First-principles data

1. ZnK2RbCsAs2 in #160: GGA-PBEsol (remark: without LO-TO splitting) highest optical phonon frequency at Γ 325 cm⁻¹
2. Al4CuCo in #166: GGA-PBEsol ρ(300 K) 8.9 micro-ohm cm
3. RbSrBi in P4/nmm: HSE V/N 48.2 Å3/atom
4. ZnCuIrEu in #160: DFT-LDA density of states within about 0.2 eV of the Fermi energy 2.194 states/eV per atom, mean Fermi velocity ⟨vF⟩ 0.955 10⁵ m/s, spin polarization near the Fermi level 81.03 %, max. atomic spin moment ms 6.606 μ_B
5. Rb4H2O2BrCl in Pm: PBEsol+D3(BJ) E_f -1.68 eV/atom
6. Ba3GeS3O2 in Cmm2: MACE-MPA-0 (machine-learned potential) (remark: doubtful: the cell and its end members may not have kept one structure) Ba3GeO5–Ba3GeS5 mixing energy (P-43m endmembers as reference) 21.96 meV atom⁻¹
7. AuInAg in #46: r²SCAN V/N 19.7 Å3/atom
8. AlTi2N in #194, ε = +2% along [1-100], all other strain components zero: TPSS calculated band gap 0.00 eV [lab value: unstrained AlTi2N (MAX phase, P63/mmc): band gap 0 eV (a metal, no gap)]
9. Ga2AsBi in #122: r²SCAN (remark: without LO-TO splitting) highest optical phonon frequency at Γ 246 cm⁻¹
10. CuLaO2 in #194: HISS calculated smallest direct gap 4.484 eV, G_Hill 30.74 GPa, Hill-averaged Young's modulus 84.48 GPa, C11 172.4 GPa, C12 70.95 GPa, C13 77.15 GPa
11. Zn2Be3SeTe4 in #160, [11-20] axis strained uniaxially by -1.5%: r²SCAN E_strain 1.564 meV atom⁻¹, stress along the uniaxial loading direction (positive for tension) -1.420 GPa
12. PtCaSiGe2 in #107, biaxially strained by -1.2% in the (110) plane: r²SCAN (remark: without LO-TO splitting) highest optical phonon frequency at Γ 380 cm⁻¹